Simulation summary

When a (100) slab of tetragonal Sc$_{4}$Ru$_{3}$Co (space group I4/mmm) (thickness t = 6.7 Å) is calculated with HSE03, the work function φ is 4.04 eV. When a (100) film of BaCoNiP2 (about 8 Å thick) is calculated with hybrid DFT (HSE06), the work function φ is 3.62 eV.